{"compound": "Sb2S2Te", "space_group": "C2/m", "method": "rev-vdW-DF2", "density [g/cm³]": 5.231, "mean distance to the nearest neighbour [Å]": 2.784, "lattice constant a [Å]": 20.76, "lattice constant b [Å]": 4.038, "lattice constant c [Å]": 7.001, "β of the conventional cell [°]": 109.7}
{"compound": "Ca2In4SiGe3", "space_group": "Cm", "method": "DFT (PBEsol)", "density [g/cm³]": 5.388, "mean distance to the nearest neighbour [Å]": 2.759, "lattice constant a [Å]": 16.24, "lattice constant b [Å]": 4.427, "lattice constant c [Å]": 7.628, "β of the conventional cell [°]": 118.0}